Calculated properties

Sr2SbAs5 (Cm) by GGA-PBEsol -> E_form -0.53 eV per atom
Mn5Hg3S8 (P3m1) by WC (remark: not the ground state; doubtful: it includes the strain energy of another functional's geometry) -> E_form -0.41 eV per atom